Crystal	Symmetry	Case	Functional	Remark	Result
orthorhombic RbAgSe<sub>4</sub> (rubidium silver selenide)	P2<sub>1</sub>2<sub>1</sub>2<sub>1</sub>, orthorhombic	self-trapped hole (STH)	r2SCAN+rVV10	no self-trapped carrier was found	trapping energy 0.00 eV
trigonal MoSeS	P-3m1, trigonal	self-trapped hole (STH)	r2SCAN+rVV10	no self-trapped carrier was found	trapping energy 0.00 eV
ceria (CeO<sub>2</sub>)	-	self-localized electron	r²SCAN	-	trapping energy 0.26 eV; level below conduction band 0.69 eV; distortion energy 0.43 eV; hopping barrier 0.10 eV
tetragonal Mg<sub>2</sub>SnSiAs<sub>4</sub>	I-4, tetragonal	self-trapped hole (STH)	r2SCAN+rVV10	no self-trapped carrier was found	trapping energy 0.00 eV
monoclinic LaCuS<sub>2</sub> (lanthanum copper sulfide)	P2<sub>1</sub>/c, monoclinic	self-localized electron	r²SCAN	no self-trapped carrier was found	trapping energy 0.00 eV
trigonal CsK<sub>2</sub>Ho(PO<sub>4</sub>)<sub>2</sub>	P-3m1, trigonal	self-localized electron	r²SCAN	-	trapping energy 0.16 eV; level below conduction band 1.49 eV; distortion energy 1.33 eV
cubic Cd<sub>3</sub>BeSe<sub>4</sub> (cadmium beryllium selenide)	P-43m, cubic	self-trapped hole (STH)	r2SCAN+rVV10	no self-trapped carrier was found	trapping energy 0.00 eV
vacancy-ordered layered perovskite Cs<sub>3</sub>Bi<sub>2</sub>Br<sub>9</sub>	-	self-localized electron	r2SCAN+rVV10	-	trapping energy 0.10 eV; level below conduction band 0.90 eV; distortion energy 0.80 eV